Simulation summary

Q: What does transition-state theory on optB88-vdW//r²SCAN+rVV10 give for the reaction O-H* + HfI4 → O-HfI3* + HI on amorphous TiO2 with 4.1 OH per nm² (1.46 nm² cell, gas at 10 Pa) (remark: not checked against measurements; one patch of a glass that a learned potential made)?
A: The Arrhenius-form activation energy for release of the gaseous product from the surface at 250 °C is 0.44 eV and the log10 of the desorption rate constant of the gaseous product in s⁻¹ at 250 °C is 11.0.

Q: What does LDA give for GaN (wurtzite), La content 16.7% of cation sites ((0001) film, equibiaxial strain +2%, one SQS realization, cell contents Ga$_{40}$La$_{8}$N$_{48}$) (remark: not checked against measurements)?
A: The longitudinal wave velocity along the c axis at constant electric displacement is 6.71 km s⁻¹.

Task: estimate the LAK on r²SCAN geometries result for an O atom (bonded to 2 In and 2 Zn; 3.43 Å from the defect) at interstitial H (charge -1; as H on metal; nearest metals In at 1.8 Å, Zn at 2.3 Å, In at 2.8 Å, Zn at 3.0 Å and Zn at 3.1 Å) in amorphous indium gallium zinc oxide with an atomic ratio of In:Ga:Zn = 4:2:3 (remark: such values missed their lab check; a learned potential made the glass; usually not the lowest form at this charge).
Answer: electric quadrupole coupling constant C_Q of the O-17 nucleus 1.99 MHz

Q: What does ωB97X-D3(BJ) give for gaseous Hf(OSiH3)(CH3O)2Cp?
A: The dipole moment μ is 2.63 D.